According to r2SCAN+rVV10, the etch step (*Ge)(*GeH)GeCl2 + HCl(g) → (*Ge)GeCl3 + *GeH2 (HCl breaking the Ge-Ge chain bond; once the site has reacted with 1 HCl) on hydrogen-terminated germanium (110) with one Ge-H bond per top-layer atom (1.36 nm² cell) (remark: other bonds change too; the saddle covers only a later part of the step) has a ZPE correction to E_a (adsorbed state → TS) of -0.10 eV and a zero-point energy difference, transition state minus isolated reactants of -0.06 eV.